Calculated properties

L12 ZrIr₃ by a learned potential, quasi-harmonic to first order, on a structure that the potential relaxed and DFT didn't => average linear thermal expansion coefficient at 300 K (machine-learning potential) 6.6 ppm/K, mean linear thermal expansion coefficient from 300 to 1000 K predicted by a machine-learning potential 6.8 ppm/K, MLIP-predicted mode-averaged Gruneisen parameter at T = 300 K 2.18, thermal pressure coefficient αK_T at 300 K (MLIP) 5.65 MPa/K, linear thermal expansion coefficient along the a axis at 300 K from a machine-learning potential 6.6 ppm/K, linear thermal expansivity parallel to b at T = 300 K (machine-learned force field) 6.6 ppm/K
In₅Al₇O₁₈ in P3̄1m by a learned potential, quasi-harmonic to first order, on a structure that the potential relaxed and DFT didn't => average linear thermal expansion coefficient at 300 K (machine-learning potential) 5.1 ppm/K, mean linear thermal expansion coefficient from 300 to 1000 K predicted by a machine-learning potential 6.8 ppm/K, MLIP-predicted mode-averaged Gruneisen parameter at T = 300 K 1.18, thermal pressure coefficient αK_T at 300 K (MLIP) 3.28 MPa/K, linear thermal expansion coefficient along the a axis at 300 K from a machine-learning potential 6.0 ppm/K, linear thermal expansivity parallel to b at T = 300 K (machine-learned force field) 6.0 ppm/K